Compound	Symmetry	System	Theory	Remark	Result
clean (100)-oriented TiN surface	-	O atom (bonded to C and Si, and to Ti of the surface; O-C 1.43 Å, O-Si 1.70 Å, O-surface Ti 2.21 Å) of intact adsorbed Si(OEt)4, coverage 0.86 per nm²	r2SCAN+rVV10	-	height above the adsorbate-free surface's top heavy atom 2.1 Å
hydrogen-terminated germanium (111) with one Ge-H bond per top-layer atom	-	etch step (*Ge)GeHF2 → *GeF + GeHF(g) (GeHF leaving), 1.25 nm² cell	rev-vdW-DF2//r2SCAN+rVV10	r2SCAN+rVV10 missed its lab check on barriers; the products lie above the transition state; the saddle covers only part of the step	activation barrier 1.19 eV; overall barrier (largest rise from any state to a later one, desorption included) 1.71 eV
gas-phase protonolysis Ta(N(CH3)2)5 + HI → Ta(N(CH3)2)4I + HN(CH3)2	-	-	r2SCAN-D4//ωB97X-D3(BJ)	the same calculation in ωB97M-V missed its lab check on transition metals' reaction enthalpies	reaction enthalpy at 298 K -91.2 kJ/mol
near-interface oxygen vacancy in a-La2O3/a-HfO2	-	4.9 Å into the amorphous La2O3 from interface 1, at a site bonded to 4 La	HISS	one site in one model; shallow levels aren't counted; the defect moves or rebonds away from this site; a lower structure may be missing	stable charge with the Fermi level at the VBM of amorphous La2O3 2 e; stable charge with the Fermi level at the CBM of amorphous La2O3 -2 e
the reactant complex of the gas-phase oxidative addition Ir(hfac)(CO) + N2H4 → Ir(hfac)(NH2)2(CO)	-	singlet; hfac: hexafluoroacetylacetonate	ωB97X-D3(BJ)	-	entropy at 298 K and 1 bar relative to the separated reactants -167.4 J/(mol K); total Hirshfeld charge on the first reactant's atoms -0.32 e
gaseous CoCl2(NMe3)	-	name: dichloro(trimethylamine)cobalt	r2SCAN-D4//ωB97X-D3(BJ)	not checked against measurements; this method's vertical and adiabatic electronic energies are in an impossible order, so at least one is poor	vertical ionization energy 8.45 eV
non-crystalline In–Ga–Zn oxide with [In]:[Ga]:[Zn] = 1:2:1	-	In atom (bonded to 5 O; to 6 O without the defect; 2.89 Å from the defect) at an O vacancy (charge 0; the missing O was bonded to 1 In and 2 Ga; nearest metals Ga at 1.5 Å, Ga at 1.8 Å, In at 2.9 Å, In at 2.9 Å and Zn at 3.2 Å)	r2SCAN meta-GGA	not checked against measurements; a learned potential made the glass; with the core hole its sign may differ	initial-state In 1s binding-energy shift (relative to its element's mean in the defect-free film) -0.01 eV; initial-state In 1s binding-energy shift (relative to the same atom without the defect) 0.23 eV
alpha-Al2O3	R-3c	Ag on Al's site, charge +1, spin 1/2, about C1 symmetry, nucleus: O with 3 Al at 1.91 to 2.06 Å and 1 Ag at 2.00 Å, 2.0 Å from the atom with the most spin	PBEsol on HSE06 geometries	-	isotropic ¹⁷O hyperfine coupling a -11.1 MHz; axial ¹⁷O hyperfine coupling b (A∥ = a + 2b) -6.02 MHz; quadrupole coupling eQVzz/h of ¹⁷O -6.36 MHz; net spin on the atom (in its Voronoi cell) 0.032 electrons
diamond cubic silicon	Fd-3m, #227	gold–iron defect pair (Au_{Si}–Fe_{i}), charge 0, spin 3/2, about Cs symmetry, nucleus: Si with 3 Si at 2.34 to 2.39 Å, 1 Au at 2.47 Å and 1 Fe at 2.57 Å, 2.57 Å from the atom with the most spin, mean of 2 alike	HSE06 hybrid DFT	-	net spin on the atom (in its Voronoi cell) -0.029 electrons; net s spin on the atom (in its PAW sphere) -0.004 electrons; net p spin on the atom (in its PAW sphere) -0.014 electrons; net d spin on the atom (in its PAW sphere) 0.001 electrons
Zr diffusion along the coincidence interface of Cu(111) with C-terminated 3C-SiC(-1-1-1)	-	matched at 13:9 surface cells, rotated by 13.9°, SiC strained by -1.4% and -1.4%	r2SCAN meta-GGA	this method missed its lab check; an idealized interface	segregation energy from its most stable site in bulk Cu (negative if bound) -2.07 eV
cubic zinc telluride	F-43m, #216	hydrogen atom occupying a tellurium lattice site (HTe), charge +1, H relaxed off the site, like an interstitial beside a vacancy, no free-carrier scattering, 1e20 defects/cm³	PBEsol (partly with r2SCAN force constants) + T-matrix and Boltzmann transport	the same calculation in r2SCAN missed its lab check on dopants that give free carriers	lattice thermal conductivity at 300 K (with only the defect's mass change) 16.5 W/(m K)
Cl at the coincidence interface of Cu(111) with two sheets of 2H-MoS2	-	one solute atom per 1.04 nm², matched at 19:12 surface cells, rotated by 6.6°, MoS2 strained by -0.2% and -0.2%	RPBE+D4	not checked against measurements; an idealized interface, with no sites tried inside the MoS2	segregation energy from a substitutional site in bulk Cu (negative if bound) (most stable site) -1.44 eV